Computed values

According to DFT-PBE, AlBAs₂ (P3m1) has a V/N of 18.5 Å3/atom. According to DFT-PBEsol, CoNi₂Si₆ (P3̄m1) has a V/N of 12.7 Å3/atom.